Simulation summary

| compound | case | theory | remark | result |
|---|---|---|---|---|
| rutile TiO2 | (100) film clamped to the lattice of MoO2, space group C2, the ideal rutile cell's axes | PBEsol | not checked against measurements; undoped rutile TiO2 comes out much too soft | average polar displacement of Ti along a 0.000 Å; average polar displacement of Ti along b 0.000 Å; average c-axis polar displacement of titanium atoms 0.001 Å; ionic polarization P_ion (nominal charges) 0.3 μC/cm2 |
| perovskite SrTiO3 supercell of 4 formula units with 1 Ti replaced by W and 1 Sr removed | most favorable arrangement found, cell and ions relaxed, space group P1, referred to pseudo-cubic axes a ≤ b ≤ c | PBEsol | not checked against measurements; omits the quantum motion that keeps real SrTiO3 non-polar; includes local shifts around the defects | average polar displacement of Ti along a 0.019 Å; average polar displacement of Ti along b 0.062 Å; average c-axis polar displacement of titanium atoms 0.127 Å |
| rutile-type TiO2 with 1 B and 1 Ta substituted on the Ti sublattice per 8-formula-unit cell | lowest-energy arrangement identified, zero stress, space group P1, ideal rutile cell setting with a ≤ b | LDA | not checked against measurements; undoped rutile TiO2 comes out much too soft; includes local shifts around the defects | average polar displacement of Ti along a 0.019 Å; average polar displacement of Ti along b 0.026 Å; average c-axis polar displacement of titanium atoms 0.049 Å |
| CaTiO3 (perovskite, 8 f.u.) with Ga-for-Ti substitution (×1) and interstitial H (×1) | most favorable arrangement found, cell and ions relaxed, space group P1, referred to pseudo-cubic axes a ≤ b ≤ c | PBEsol | not checked against measurements; includes local shifts around the defects | average polar displacement of Ti along a 0.014 Å; average polar displacement of Ti along b 0.026 Å; average c-axis polar displacement of titanium atoms 0.051 Å |